Calculated properties

TaW3O8 [Pmmm] | PBE | N(E) within ~0.4 eV of E_F: 0.397 states/eV per atom
Al₂TaTi [C2/m], uniaxial [010] strain of +1.5% | PBEsol | N(E) within ~0.4 eV of E_F: 0.635 states/eV per atom